Simulation summary

1. amorphous InGaZnO_x (In/Ga/Zn molar ratio 1/4/1), Zn atom (bonded to 5 O; 2.60 Å from the defect) at an O vacancy holding one H (charge +1; as H on metal; the missing O was bonded to 3 Ga and 1 Zn; nearest metals Ga at 1.8 Å, Ga at 2.0 Å, Ga at 2.4 Å, Zn at 2.6 Å and Ga at 3.6 Å): HSE06 on r2SCAN geometries (remark: such values missed their lab check; a learned potential made the glass) quadrupole coupling C_Q of ⁶⁷Zn -32.0 MHz
2. amorphous InGaZnO_x (In/Ga/Zn molar ratio 5/1/6), Zn atom (bonded to 4 O at 1.93 to 2.02 Å), pristine, quenched model 7: HSE06 on r2SCAN geometries (remark: such values missed their lab check; a learned potential made the glass) quadrupole coupling C_Q of ⁶⁷Zn 26.0 MHz
3. amorphous In-Zn oxide (In:Zn = 2:1), Zn atom (bonded to 4 O at 1.87 to 2.06 Å), defect-free, quenched sample 6: r2SCAN (remark: such values missed their lab check; a learned potential made the glass) quadrupole coupling C_Q of ⁶⁷Zn 22.8 MHz, field-gradient asymmetry η 0.80
4. amorphous oxide of Ga and Zn in the atomic ratio 1:2, Zn atom (bonded to 4 O; 3.26 Å from the defect) at an O vacancy (charge 0; the missing O was bonded to 4 Zn; nearest metals Zn at 1.7 Å, Zn at 1.8 Å, Zn at 2.0 Å, Zn at 3.1 Å and Zn at 3.3 Å): HSE06 on r2SCAN geometries (remark: such values missed their lab check; a learned potential made the glass) quadrupole coupling C_Q of ⁶⁷Zn -10.7 MHz
5. amorphous oxide of Ga and Zn in the atomic ratio 1:5, Zn atom (bonded to 4 O at 1.94 to 2.03 Å) (the lower in coupling of 2 such), pristine, quenched model 5: HSE06 on r2SCAN geometries (remark: such values missed their lab check; a learned potential made the glass) quadrupole coupling C_Q of ⁶⁷Zn 18.7 MHz
6. amorphous In-Zn oxide (In:Zn = 1:2), Zn atom (bonded to 4 O at 1.92 to 2.04 Å) (the higher in coupling of 2 such), defect-free, quenched sample 7: HSE06 on r2SCAN geometries (remark: such values missed their lab check; a learned potential made the glass) quadrupole coupling C_Q of ⁶⁷Zn 15.6 MHz
7. amorphous In-Ga-Zn oxide (In:Ga:Zn = 3:1:2), Zn atom (bonded to 5 O; 3.16 Å from the defect) at an O vacancy holding one H (charge -1; as H on metal; the missing O was bonded to 3 In; nearest metals In at 1.9 Å, In at 2.2 Å, In at 2.2 Å, Zn at 3.5 Å and Zn at 3.5 Å): r2SCAN (remark: such values missed their lab check; a learned potential made the glass; it may ionize in a larger cell; metals trap two of the electrons, and in HSE06 such forms are almost never as stable as charge +1; includes a lasting rearrangement of the glass; the sign means little, as η is near 1) quadrupole coupling C_Q of ⁶⁷Zn -6.8 MHz, field-gradient asymmetry η 0.98
8. amorphous oxide of Ga and Zn in the atomic ratio 1:1, Zn atom (bonded to 5 O; to 4 O without the defect; 3.87 Å from the defect) at an O vacancy holding two H (charge 0; as two H on metals; the missing O was bonded to 2 Ga and 1 Zn; nearest metals Ga at 1.8 Å, Zn at 2.0 Å, Zn at 3.0 Å, Zn at 3.1 Å and Ga at 3.2 Å): HSE06 on r2SCAN geometries (remark: such values missed their lab check; a learned potential made the glass; includes a lasting rearrangement of the glass) quadrupole coupling C_Q of ⁶⁷Zn 29.1 MHz